First-principles data

[r2SCAN on PBEsol geometries] orthorhombic TiSi₂ (Fddd), C randomly substituted for Si, 11.9 per 100 lattice sites, or 18% of the Si sites (remark: the lattice partly rebuilt itself on relaxing): approximate Ti share of the projected DOS at the Fermi level = 81 %, approximate Si share of the projected DOS at the Fermi level = 15 %, approximate C share of the projected DOS at the Fermi level = 4 %
[LAK on r2SCAN geometries] amorphous InGaZnO4 (cooled at 3 K/ps), O atom (bonded to 2 In, 1 Ga and 1 Zn at 1.87 to 2.36 Å), defect-free, quenched sample 3 (remark: such values missed their lab check; a learned potential made the glass): ¹⁷O NMR quadrupolar coupling parameter C_Q = 4.41 MHz
[r2SCAN+rVV10] Si₀.₅Ge₀.₅(100)-2×1 with one H per dimer atom, post-replacement of 4.9 H/nm² with Cl, removal of one surface atom as GeCl4(g), 1.23 nm² cell (remark: not checked against measurements; an upper bound; one random arrangement of the alloy): energy required for removal at the least strongly held site found, any ligands being taken from the surface = 7.11 eV
[PBEsol on HSE06 geometries] alpha-quartz SiO₂, pair made of nitrogen substituting for oxygen and a hydrogen interstitial defect, charge +1, spin 1/2, about C1 symmetry, nucleus: O with 2 Si at 1.59 to 1.63 Å, 2.62 Å from the atom with the most spin: ¹⁷O Fermi contact term = -4.96 MHz, anisotropic part b of the ¹⁷O hyperfine interaction (A∥ = a_iso + 2b) = -6.73 MHz, quadrupolar coupling constant χ of oxygen-17 = -4.68 MHz, net unpaired spin inside the atomic Voronoi polyhedron = 0.039 electrons
[r2SCAN+rVV10] free-standing Hf₀.₅Zr₀.₅O₂ slab (parent phase: polar orthorhombic Pca21, orientation: (011), cation layers: 12), polar axis c, Hf and Zr in alternate planes, with 3 H2O taken up on each face and 1 × (H⁺ taken off on the positive face and H⁺ added on the negative face) per 37 Å² cell (remark: not checked against measurements; some molecules are loosely bound and turn easily; sensitive to the arrangement of H; the k-mesh can miss a band edge): EA (bulk band edge, positive polar face) = 2.01 eV, Eea relative to the bulk conduction-band edge (negatively polarised face) = 1.97 eV
[LAK on r2SCAN geometries] amorphous In-Ga-Zn oxide (In:Ga:Zn = 1:4:1), O atom (bonded to 2 Ga and 1 Zn at 1.84 to 2.01 Å), defect-free, quenched sample 2 (remark: such values missed their lab check; a learned potential made the glass): ¹⁷O NMR quadrupolar coupling parameter C_Q = 5.08 MHz
[RPBE//r2SCAN+rVV10] bare a-HfO₂, reaction Hf* + MoF6(g) → [1 Mo in Hf's place, with 2 F adsorbed]* + HfF4(g) at a top Hf atom (originally bonded to 5 O), 1.19 nm² cell (remark: not checked against measurements; one patch of a glass that a learned potential made): energy of reaction for the conversion = -3.56 eV
[LAK on r2SCAN geometries] amorphous indium zinc oxide with an atomic In:Zn ratio of 1:5, O atom (bonded to 4 Zn at 1.90 to 2.01 Å), defect-free, quenched sample 1 (remark: such values missed their lab check; a learned potential made the glass): ¹⁷O NMR quadrupolar coupling parameter C_Q = -1.14 MHz
[scalar-relativistic r2SCAN] an isolated pair of neutral Br and Rh atoms, lowest electronic state found: highest occupied molecular orbital (HOMO) energy at r = 0.9 Å = -5.95 eV, highest occupied molecular orbital (HOMO) energy at r = 1 Å = -5.16 eV, highest occupied molecular orbital (HOMO) energy at r = 1.1 Å = -4.75 eV, highest occupied molecular orbital (HOMO) energy at r = 1.2 Å = -5.19 eV, highest occupied molecular orbital (HOMO) energy at r = 1.3 Å = -5.40 eV, highest occupied molecular orbital (HOMO) energy at r = 1.4 Å = -5.48 eV
[r2SCAN+rVV10//rev-vdW-DF2] NiSi(111) surface reaction SiHN(C(CH₃)(NCH(CH₃)₂))(CH(CH₃)₂) → SiN(C(CH₃)(NCH(CH₃)₂))(CH(CH₃)₂) + H (Ni/Si termination, all species adsorbed) (remark: the same calculation in rev-vdW-DF2 missed its lab check; the surface itself rearranges): activation barrier relative to the adsorbed reactant = 0.04 eV
[LAK on r2SCAN geometries] amorphous indium zinc oxide with an atomic In:Zn ratio of 2:1, H atom (of a hydroxyl; nearest O at 0.978 and 2.14 Å; its O has In at 2.18 Å (which has 5 O), In at 2.30 Å (6 O), In at 2.63 Å (6 O)) at interstitial H (charge +1; as a hydroxyl; nearest metals Zn at 2.7 Å, In at 2.7 Å, In at 2.9 Å, Zn at 3.0 Å and In at 3.2 Å) (remark: such values missed their lab check, which had only other elements; a learned potential made the glass): quadrupolar coupling C_Q(²H) = 0.259 MHz, η (EFG) = 0.02
[optB88-vdW//rev-vdW-DF2] CpH adsorbed on Si-terminated Mo3Si(110) (remark: the same calculation in rev-vdW-DF2 missed its lab check on binding energies): adsorption Gibbs free energy ΔG_ads(T, p) at T = 200 °C and p = 10 Pa, harmonic approximation = 0.16 eV, adsorption Gibbs free energy ΔG_ads(T, p) at T = 300 °C and p = 10 Pa, harmonic approximation = 0.45 eV, adsorption Gibbs free energy ΔG_ads(T, p) at T = 400 °C and p = 10 Pa, harmonic approximation = 0.74 eV
[r2SCAN+rVV10] polar orthorhombic ZrO₂ (space group Pca2_1) with 6.25% of the cations replaced by Ga and 6.25% by Nb, stress-free, one quasi-random Zr28Ga2Nb2O64 cell: cell volume divided by the number of cation sites = 33.59 Å^3, d_polar, anion average, referenced to fluorite sites = 0.259 angstrom
[r2SCAN (VASP)] hexagonal Ge (P6₃/mmc), substitutional C on the Ge site at the I3 (T2) (0001) stacking fault, charge 0: relaxation volume far from the fault = -26.4 Å^3
[r2SCAN+rVV10] uncovered Mo(110) surface, etch step CF4(g) → CF3 (on 3 Mo) + F (on 3 Mo) (CF4 breaking its C-F bond), 1.12 nm² cell (remark: not checked against measurements): energy barrier from the adsorbed state = 1.17 eV, relative energy of the transition state, with the separated reactants as zero = 0.96 eV, activation energy of the reverse reaction = 3.14 eV, overall barrier (largest rise from any state to a later one) = 1.17 eV
[ωB97M-V/SMD//B3LYP-D4] GeHF₂-GeH₃(aq), before any attack on the bond shown by the dash: bond order (Wiberg) of the Ge–Ge linkage to the departing fragment = 0.94, intrinsic atomic orbital partial charge on the central germanium atom = 1.17 e, net atomic charge of the leaving Ge from IAO population analysis = 0.31 e, ε_HOMO = -10.334 eV, ε_LUMO (orbital may be diffuse) = 1.119 eV
[CCSD(T)//ωB97X-D3(BJ)] gaseous ScBr2(NH2), name: amidodibromoscandium (remark: not checked against measurements): ionization energy without geometry relaxation = 10.24 eV, adiabatic ionization energy = 9.46 eV, vertical electron affinity = 0.98 eV, adiabatic electron affinity = 1.20 eV, VDE of the anion = 1.39 eV
[rev-vdW-DF2] adsorbed Al(CH₃)₂ on the aluminum-terminated (001) surface of θ-phase CuAl₂ precovered by 10.9 nitrogen atoms per square nanometer, 1.46 nm² cell (remark: this method missed its lab check on clean surfaces; the surface itself rearranges; may include a further rebuilding of the surface): formation energy relative to Al(s), CH₄(g) and H₂(g) = 0.27 eV, adsorption energy difference from the bare surface (positive if weaker) = -0.50 eV
[r2SCAN on r2SCAN+rVV10 geometries] clean CoSi₂(111) with the surface stacking sequence Si/Co/Si, reacted H2O2 (split into OH (on Si) and OH (on Co and Si)), coverage 0.91 per nm² (remark: other products may be lower): Φ_(surface+adsorbate) = 4.89 eV
[B2GP-PLYP-D3(BJ)//ωB97X-D3(BJ)] gas-phase reaction e + TaS → S⁺ + Ta + 2e (remark: not checked against measurements; includes a large, rough spin-orbit shift; a ground state's spin is unsure; an atom's spin-orbit lowering may be too small): thermochemical threshold at 0 K = 15.83 eV
[r2SCAN ΔSCF] 4H-SiC (P6₃mc), pair made of a carbon antisite on the silicon site and chlorine substituting for carbon, 4H polytype, charge +1, on the C site with 4 Si at 1.88 to 1.90 Å and the Si site with 4 C at 1.88 to 1.89 Å, atom: Cl with 3 Si at 2.24 Å and 1 C at 2.65 Å, part of the defect (remark: such values missed their lab check, which had only other elements): Cl 2p BE shift referenced to the chlorine-on-carbon defect with charge +3 = -1.29 eV, initial-state component of the Cl 2p XPS chemical shift, referenced to chlorine substituting for carbon in the +3 charge state = -1.41 eV, final-state screening term in ΔEB(Cl 2p) relative to Cl_C(q = +3) = 0.12 eV
[r2SCAN+rVV10] Ru/o-Hf₀.₅Zr₀.₅O₂/Ru stack in short circuit ((111)-oriented Pca2_1 film, (0001)-oriented metal), 6 cation planes thick, ordered alloy, hcp Ru strained to fit the film, abrupt single-domain model, polarization counted from cubic fluorite, polarized from bottom to top, with one added O atom in the top electrode, one per 45 Å², neutral cell (remark: not checked against measurements): distance from the added O to the nearest Ru (after relaxation) = 1.91 Å
[HSE06 on r2SCAN geometries] amorphous In-Ga-Zn oxide (In:Ga:Zn = 4:2:3), O atom (bonded to 1 In, 1 Ga and 1 Zn; 2.67 Å from the defect) at interstitial H (charge -1; as H on metal; nearest metals Zn at 1.7 Å, Zn at 1.8 Å, In at 2.4 Å, In at 3.2 Å and Ga at 3.2 Å) (remark: such values missed their lab check; a learned potential made the glass; usually not the lowest form at this charge; includes a lasting rearrangement of the glass): ¹⁷O NMR quadrupolar coupling parameter C_Q = 5.15 MHz
[PBE0-D3(BJ)] gaseous Ag(hfac)(vtms), hfac: hexafluoroacetylacetonato, vtms: vinyltrimethylsilane: molecular dipole moment = 5.88 D, ε_HOMO = -7.25 eV, computed HOMO/LUMO gap, ΔEH-L = 5.17 eV, ZPE = 582.1 kJ/mol, S°(298 K) = 701 J/(mol K), wavenumber of the strongest IR-active mode in the harmonic approximation = 1187 cm^-1